Simulation summary

When a full inhibitor layer of CF3C2H4SH (bound by CF3C2H4SH → C3H4SF3* + ½ H2) on clean Ru(0001) (1.57 nm² periodic slab, molecular surface concentration 5.7 nm⁻²) is calculated with rev-vdW-DF2//r2SCAN+rVV10 (remark: r2SCAN+rVV10 missed its lab check on layers' densities and losses), the reaction energy per molecule, averaged over the layer is -2.07 eV and the reaction energy for re-adsorption of the most weakly bound molecule is -1.68 eV. We ran r2SCAN+rVV10 on a full inhibitor layer of acetic acid (bound by AcOH + OH* → C2H3O2* + H2O) on amorphous Ta2O5 with 4.7 OH per nm² (1.27 nm² cell, 3.9 molecules per nm²) (remark: this method missed its lab check on layers' densities and losses; one patch of a glass that a learned potential made; the slab has a lower form) and found that its reaction energy per molecule, averaged over the layer is -0.27 eV and its reaction energy for re-adsorption of the most weakly bound molecule is -0.03 eV.